Simulation summary

1. TiSnS4 (110) (Imma), 10.2 Å thick layer: DFT (LDA) ionization potential (IP) 6.1 eV
2. beta-germanium nitride (0001) (P63/m), 4.7 Å thick layer: DFT-PBE ionization potential (IP) 6.1 eV
3. MoSSe (P-3m1), two-dimensional (2D) nanosheet, 3 monolayers: DFT (LDA) (remark: doubtful) ionization potential (IP) 4.8 eV
4. ε-indium monoselenide, two-dimensional (2D) nanosheet, 3 monolayers: r2SCAN+D3(BJ) ionization potential (IP) 5.8 eV
5. ordered Cd0.5Hg0.5S, slab model of the (11-20) surface, approximately 8 Å thick, {110} in cubic notation: RPBE+D3 ionization potential (IP) 5.7 eV
6. TiGeO4 (010) (Cmmm), 9.8 Å thick layer: DFT-r2SCAN ionization potential (IP) 7.8 eV
7. ordered In0.5Al0.5Sb (11-20) (R3m), 9.0 Å thick layer: DFT-PBE ionization potential (IP) 4.7 eV
8. ordered Ga0.5Al0.5N, slab model of the (110) surface, approximately 10 Å thick, {100} in cubic notation: DFT-PBEsol ionization potential (IP) 4.4 eV
9. Ga6Te3Se2S, sheet: DFT-PBEsol (remark: doubtful) ionization potential (IP) 5.6 eV
10. Al2AsBi (11-20) (R3m), 8.4 Å thick layer: DFT (LDA) ionization potential (IP) 4.9 eV
11. perovskite barium zirconium sulfide (100) (Pnma), 14.2 Å thick layer: HSE06@PBE ionization potential (IP) 6.6 eV
12. PbSiGe2 (R3m), (11-20) surface, 4.2 Å film: RPBE ionization potential (IP) 4.6 eV
13. ordered Ga0.25Al0.75N (11-20) (P3m1), 7.8 Å thick layer: DFT-PBEsol ionization potential (IP) 5.7 eV
14. BaSnS2 (010) (P21/c), 6.2 Å thick layer: HSE06@PBE ionization potential (IP) 4.4 eV
15. Al2SbP (R3m), (11-20) surface, 4.1 Å film: DFT-HSE06 ionization potential (IP) 6.0 eV
16. K2Pb2Si2O7 (10-10) (P-3), 5.0 Å thick layer: DFT-PBEsol ionization potential (IP) 4.8 eV
17. B4 magnesium selenide (11-20), 6.3 Å thick layer: DFT-PBEsol ionization potential (IP) 6.1 eV
18. β-silicon nitride (0001) (P63/m), 5.9 Å thick layer: DFT-PBE ionization potential (IP) 6.1 eV
19. BiSbSeTe2 (R3m), two-dimensional (2D) nanosheet, 1L: PBE+D3(BJ) (remark: doubtful) ionization potential (IP) 5.6 eV
20. MgPbS2 (010) (Pmmn), 17.1 Å thick layer: DFT-r2SCAN ionization potential (IP) 4.7 eV
21. ordered Hf0.5Ti0.5O2 (001) (P2/c), 7.6 Å thick layer: DFT-PBEsol ionization potential (IP) 6.1 eV
22. Al3P2As (11-20) (P3m1), 9.8 Å thick layer: DFT-PBEsol ionization potential (IP) 5.6 eV
23. ZrNCl, I substituting for Cl in a sheet, 1 in 8: PBE+D2 (remark: doubtful) ionization potential (IP) 6.4 eV
24. BiSbTe3, neutral Te vacancy (next to 3 Bi and 3 Sb) in a sheet, 35-atom cell: r2SCAN+D3(BJ) ionization potential (IP) 4.9 eV